[r²SCAN+U] CaZrMo(PO4)3 (R3c): largest atomic magnetic moment = 1.74 Bohr magnetons, magnetisation μ0M = 0.00 T, FM stabilisation energy against the most favourable competing order = -1 meV per magnetic atom
[r2SCAN meta-GGA] BaMg11Al(11-1) surface (C2/m): surface energy = 0.72 J/m²
[r²SCAN+rVV10] Sr2MgTeO6(11-1) surface (C2/m): surface energy = 1.59 J/m²
[DD-r²SCANH with spin-orbit coupling] Cd4SiSe6 (Cc): offset of the lowest direct gap above the band gap computed with DD-r²SCANH = 0.00 eV
[r²SCAN+rVV10] Sr2ZnAsP (Cmc2_1): formation energy from the elements = -1.14 eV/atom
[r2SCAN meta-GGA] Sc6N5H (C2/m): modulus of rigidity (G) = 135 GPa, E = 322 GPa
[r²SCAN+rVV10] Ti7OsS24 (Cm): net magnetization = 0.00 Bohr magnetons per atom
[r2SCAN meta-GGA] IrZnIn (Pmmm), neutral indium monovacancy (VIn), In-rich limit: energy of formation = 1.81 eV
[r2SCAN meta-GGA] Sc2MgN (P6_3/mmc): volume = 17.8 A^3/atom
[r²SCAN+rVV10] GdBiCr2O8(100) surface (I-4m2): vacuum work function = 5.21 eV
[HSE06 hybrid DFT] zircon-type YAsO4 (I4_1/amd): theoretical Eg^dir = 6.14 eV, theoretical band gap with SOC = 6.14 eV
[r2SCAN meta-GGA] MnP-type PtSi(101) surface: surface energy = 1.40 J/m²